When Hg₃Te₂Se (space group Cc, No. 9) is calculated with r2SCAN+rVV10, the calculated density is 7.91 g/cm^3, the energy above the lowest-energy combination of other phases is 13 meV atom⁻¹, the cohesive energy E_c is 1.84 eV/atom and the N(E_F) is 0.01 per eV per atom.

When murchisite (Cr₅S₆) is calculated with DFT-r2SCAN, the calculated density is 4.11 g/cm^3, the energy above the lowest-energy combination of other phases is -2 meV atom⁻¹, the cohesive energy E_c is 4.17 eV/atom and the N(E_F) is 0.49 per eV per atom. As measured, it has a density of 4.26 g/cm³ (trigonal).

We ran DFT-r2SCAN on La₃Co₂Ga₃ (space group Cmcm, No. 63) and found that its calculated density is 7.08 g/cm^3, its energy above the lowest-energy combination of other phases is 105 meV atom⁻¹, its cohesive energy E_c is 4.13 eV/atom and its N(E_F) is 0.61 per eV per atom.

When Mg₂Hg (space group Pnma, No. 62) is calculated with DFT-r2SCAN, the calculated density is 6.60 g/cm^3, the energy above the lowest-energy combination of other phases is -12 meV atom⁻¹, the cohesive energy E_c is 1.52 eV/atom and the N(E_F) is 0.34 per eV per atom.

We ran DFT-r2SCAN on Hf₁₅PbGe₁₆ (space group Cm, No. 8) and found that its calculated density is 11.27 g/cm^3, its energy above the lowest-energy combination of other phases is 101 meV atom⁻¹, its cohesive energy E_c is 5.56 eV/atom and its N(E_F) is 0.31 per eV per atom.

We ran DFT-r2SCAN on ThZrC₂ (space group R3̄m, No. 166) (NSP calculation) and found that its calculated density is 8.97 g/cm^3, its cohesive energy E_c is 7.29 eV/atom and its N(E_F) is 0.155 per eV per atom.

When body-centered tetragonal Sn (space group I4/mmm, No. 139) is calculated with DFT-r2SCAN, the calculated density is 7.22 g/cm^3, the energy above the lowest-energy combination of other phases is 234 meV atom⁻¹, the cohesive energy E_c is 2.99 eV/atom and the N(E_F) is 0.50 per eV per atom. Measurements on Sn (I41/amd) find a cohesive energy of 301.7 kJ/mol. Measurements on Sn (phase not stated) find a density of 7.3 g/cm³ (293 K, higher of two allotrope values).

We ran r2SCAN+rVV10 on WSb7Te16F48 (space group P1) and found that its calculated density is 4.96 g/cm^3, its energy above the lowest-energy combination of other phases is 53 meV atom⁻¹, its cohesive energy E_c is 3.57 eV/atom and its N(E_F) is 0.09 per eV per atom.

When Sr₂Bi₂O₅ (space group Pnma, No. 62) is calculated with DFT-r2SCAN, the calculated density is 6.55 g/cm^3, the energy above the lowest-energy combination of other phases is -26 meV atom⁻¹ and the cohesive energy E_c is 4.61 eV/atom. Experiment gives Sr2Bi2O5 (phase not stated) a density of 6.628 g/cm³ (from XRD lattice parameters).

We ran DFT-r2SCAN on Sc5GeS4 (space group I4/m) and found that its calculated density is 3.85 g/cm^3, its energy above the lowest-energy combination of other phases is 5 meV atom⁻¹, its cohesive energy E_c is 5.49 eV/atom and its N(E_F) is 0.41 per eV per atom.

When NiAu₈Sc₇S₁₆ (space group C2/m, No. 12) is calculated with r2SCANh, the calculated density is 5.76 g/cm^3 and the energy above the lowest-energy combination of other phases is 50 meV atom⁻¹.

We ran r2SCAN+rVV10 on LiYGa₄ (space group P6̄m2, No. 187) and found that its calculated density is 5.70 g/cm^3, its energy above the lowest-energy combination of other phases is -40 meV atom⁻¹, its cohesive energy E_c is 3.59 eV/atom and its N(E_F) is 0.07 per eV per atom.